formula, symmetry, system, theory, remark, formation energy [eV]
AuPt7, Fm-3m, "neutral vacancy on the Pt sublattice (next to 12 Pt), supercell size: 32 atoms, chemical potential limit: Au-rich", r2SCAN, -, 1.20
ordered Ge0.5Si0.5O2, P21/c, "neutral Ge on the Si site, 36-atom host supercell, chemical potentials taken from the elemental phases", PBE, -, 3.10
Ti8N5, P-4m2, "neutral interstitial C, supercell size: 26 atoms, chemical potential limit: Ti-rich", SCAN, doubtful: it includes the strain energy of another functional's geometry, -1.93
Al2SeS, Pmn21, "neutral Al vacancy (next to 1 Al and 3 S), 32-atom cell, from the pure elements", PBEsol+D3(BJ), doubtful: it includes the strain energy of another functional's geometry, 3.14